DFT results

| Formula | Space group | Case | Functional | Maximum atomic displacement in the host lattice [Å] |
|---|---|---|---|---|
| Ga9ZrSc2 | No. 123 | neutral carbon at an interstitial site (C_i), 48-atom cell | r2SCAN | 0.143 |
| Sn2Zn3Au2 | No. 194 | neutral oxygen at an interstitial site (O_i), 42-atom cell | r2SCAN | 0.280 |